Calculated properties

With DFT (r2SCAN), we obtain for AlPtSr$_2$O$_6$ in No. 2 a states at Fermi level with spin-orbit coupling of 0.33 per eV per atom.